## Ge2N2O (space group C2/m)
r2SCAN meta-GGA results
bulk modulus B: 216 GPa

## Fe2PdS4 (space group P-1)
r2SCAN+rVV10 results
largest atomic magnetic moment: 3.07 μB
magnetization: 0.00 T

## Cr2IrSe5 (space group C2/m)
r2SCAN+rVV10 results
theoretical density: 7.23 g/cm3
signed distance to the hull of all other phases (positive above): 62 meV/atom
cohesive energy Ec: 4.19 eV per atom
total density of states (TDOS) at EF: 0.15 per eV per atom

## orthorhombic indium vanadate, gap: HSE06, wavelength: 589, thickness: 500
r2SCAN+rVV10 results
computed Kane energy EP of the lowest direct interband transition: 0.00 eV